First-principles data

C interstitial near the Al2O3/4H-SiC(0001) interface, 4H-SiC(000-1)/a-Al2O3, C face, interface 2, 1.7 Å into a-Al2O3, with 1 Al + 2 O nearest neighbours in charge state 0 and 2 Al + 1 O in charge state -4
functional: r²SCAN
remark: one site in one model; includes a wider rearrangement of the stack; its rebonding leaves an atom further out short of a bond; involves a charge that breaks a bond of the interface's own; the defect moves or rebonds away from this site; not converged with the cell's size; the same calculation in HSE06 missed its lab check
trap energy ET − EV for the 0/-1 transition, with EV of 4H-SiC: 0.55 eV
trap energy ET − EV for the -1/-2 transition, with EV of 4H-SiC: 0.84 eV

a-SiO2 with 4.1 surface OH sites per nm², band of the Si-O stretch of O bonded to Hf and Si (mixed with the C-C stretch of CH3 bonded to C; the higher in wavenumber of 2 such; 2 modes per cell) at the reacting site after the step O-H* + (O)2Hf(NEtMe)2* → (O)3Hf(NEtMe)* + HNEtMe (earlier: Hf(NEtMe)4 binds at O-H and loses NEtMe as HNEtMe, then the grafted group loses NEtMe as HNEtMe to another O-H), in-plane cell area of 1.5 nm²
functional: rev-vdW-DF2
remark: such values missed their lab check in r2SCAN+rVV10; one small patch, and a learned potential made the glass; the product may have lower forms
harmonic band position averaged over modes with intensities as weights: 1050 cm^-1

HfZrO4 (P-1), Sc on Zr's site, an ordered alloy
functional: DD-RSH-CAM
remark: this charge state isn't settled
closest scandium–oxygen distance, charge state +3: 2.03 angstrom
off-center distance of the Sc dopant, charge state +3: 0.35 angstrom

baddeleyite-type hafnia, (Sr_Hf + C_O) complex, charge -1, spin 1/2, on the O site with 3 Hf at a mean 2.08 Å, about C1 symmetry, nucleus: Sr with 6 O at 2.27 to 2.48 Å, part of the defect, 2.86 Å from the atom with the most spin
functional: PBEsol on HSE06 geometries
electric quadrupole coupling constant of strontium-87: 67.4 MHz
∫(ρ↑ − ρ↓) dV over the atom's Voronoi cell: 0.004 electrons